Simulation summary

crystal  space group  case  theory  remark  result
LiBe4H4(BH4)5  P-4, no. 81  -  r²SCAN  -  formation energy per atom -0.14 eV/atom
Cu3GaO6  Pc, no. 7  -  r²SCAN  -  max. atomic moment 0.88 μB; Js 0.00 T; energetic preference for ferromagnetism over the lowest-lying alternative ordering -108.1 meV per magnetic atom
Ge2Si  C2, no. 5  -  r²SCAN  -  crystallographic density Dx 4.40 g/cm3; energy relative to competing phases 7 meV atom⁻¹; cohesion energy 4.13 eV/atom
InTe2  Pmma  -  r2SCAN+rVV10  -  mean atomic volume 35.5 Å3/atom
Zr2Ta2C3  R-3m, no. 166  NSP calculation  r²SCAN  -  crystallographic density Dx 10.28 g/cm3; cohesion energy 8.03 eV/atom; N(EF) 0.227 per eV per atom
TiAsPSe6  R3, no. 146  -  r²SCAN  -  formation energy per atom -0.46 eV/atom
CuBS2  I-42d  temperature: 300  Boltzmann equation in PET-MAD, on a structure that the potential relaxed and DFT didn't  -  MLIP-BTE fraction of phonon thermal conductivity arising from intermode tunneling at room temperature 2.45 %; four-phonon scattering fraction for heat-carrying phonons at room temperature (BTE, MLIP) 11.0 %; Λ50 at room temperature (phonon BTE, MLIP) 163.3 nm; 300 K lattice thermal conductivity (LTC) along a from the Peierls–Boltzmann equation using a machine-learned potential 9.74 W/mK; MLIP-based phonon thermal conductivity in the b direction at room temperature from Boltzmann transport theory 9.74 W/mK; lattice thermal conductivity along the c axis at room temperature (BTE, MLIP) 11.47 W/mK
Zr3O2  Cmc2_1, no. 36  -  r²SCAN  -  crystallographic density Dx 6.86 g/cm3; energy relative to competing phases 19 meV atom⁻¹; cohesion energy 6.89 eV/atom; N(EF) 0.11 per eV per atom
MnCrBO4  Pnma  -  r2SCAN+U  -  mean atomic volume 9.3 Å3/atom
ZrRu2O6  P6_3/mcm, no. 193  -  r²SCAN  -  formation energy per atom -1.88 eV/atom
Sr2La2FeTi3SiN7  P2_1/m, no. 11  -  r²SCAN  -  shear modulus G 62 GPa; modulus of elasticity 158 GPa
Sr2FeRuO6  P1, no. 1  (11-1) slab  r²SCAN  may be polar  surface energy 1.26 J/m^2